Calculated properties

tetragonal Ba₂ZrGeO₆ (I4/mmm) was studied in PBEsol, where its cell volume per atom equals 13.1 Å³ per atom.